the reaction NH3* + F* → NH2* + HF* on Rh(111) precovered with 11.9 F per nm², 1.01 nm² cell / rev-vdW-DF2 (remark: this method missed its lab check on clean surfaces' barriers; the barrier may be too high, as the path starts above the reactants' lowest state; the saddle has no imaginary mode on a rigid slab) / activation barrier from the separately adsorbed reactants 1.51 eV